1. BaSnF6 [F-43m]: r2SCAN meta-GGA energy of formation -3.24 eV/atom
2. Mn3Dy2Si5 [P4/mnc, tetragonal]: r2SCAN meta-GGA energy of formation -0.60 eV/atom
3. PrZrCl7 [P21/c]: r2SCAN+rVV10 energy of formation -2.39 eV/atom
4. OsMn [Pm-3m, cubic]: r2SCAN meta-GGA energy of formation -0.05 eV/atom
5. RuZn3O5 [Pmm2, orthorhombic]: r2SCAN meta-GGA energy of formation -1.46 eV/atom
6. Ti2Cu3TlS5 [P-6m2, hexagonal]: r2SCAN meta-GGA energy of formation -0.83 eV/atom
7. In3B4 [C2/m]: r2SCAN meta-GGA energy of formation 0.04 eV/atom
8. ZrWO4 [P-421m]: r2SCAN meta-GGA energy of formation -2.86 eV/atom
9. NiCoSi4 [P4/mmm, tetragonal]: r2SCAN meta-GGA energy of formation -0.42 eV/atom
10. Zn3PtPdIrCoCr [P4mm, tetragonal]: r2SCAN meta-GGA energy of formation -0.34 eV/atom
11. TaGaPtTe5 [C2/m, monoclinic]: r2SCAN+rVV10 energy of formation -0.38 eV/atom
12. Ga2MgGeO6 [P-1, triclinic]: r2SCAN meta-GGA energy of formation -2.21 eV/atom